Formula	Space group	Method	Result
TiSnS2	R-3m	r2SCAN	DOS at EF with SOC 0.57 per eV per atom
Th3Bi2N2	C2/m	r2SCAN+rVV10	DOS at EF with SOC 0.06 per eV per atom
Sc2HfCuAu2Zn3	Amm2	r2SCAN	DOS at EF with SOC 0.59 per eV per atom
Sr3Pd2Au2Ge4	Immm	r2SCAN	DOS at EF with SOC 0.48 per eV per atom
SrRuSn2	P21/m	r2SCAN	DOS at EF with SOC 0.50 per eV per atom
NiMnTe2	P21/c	r2SCAN+rVV10	DOS at EF with SOC 0.42 per eV per atom
MgPt3Si2	C2/m	r2SCAN	DOS at EF with SOC 0.29 per eV per atom; cohesion energy calculated with SO coupling 5.12 eV/atom
LaAuBi2	I4/mmm	r2SCAN+rVV10	DOS at EF with SOC 0.38 per eV per atom
Rh3IrGe4	Pm	r2SCAN	DOS at EF with SOC 0.47 per eV per atom
Pd5TlSe	P4/mmm	r2SCAN	DOS at EF with SOC 0.46 per eV per atom
TiPt6Sb	P4/mmm	r2SCAN	DOS at EF with SOC 0.66 per eV per atom
Rb4MnPu3S8	R-3m	r2SCAN+rVV10	DOS at EF with SOC 0.66 per eV per atom